WN2 (Fd-3m) (+3.6% biaxial strain in the (001) plane, other dimensions held) was studied in MS1, where its energy difference ΔE with respect to the unstrained lattice equals 51.10 meV per atom and its average in-plane stress (tensile positive) equals 8.590 GPa.